Simulation summary

According to r2SCAN disordered spins, mean field, rhombohedral Fe3CrO6 (R3) (transition: Curie) has a mean-field estimate of the Curie point from a disordered-spin calculation of 927 K.
At the PBE disordered spins, mean field level, Fe4Co3Ni (R-3m) (transition: Curie) shows a mean-field estimate of the Curie point from a disordered-spin calculation of 1624 K.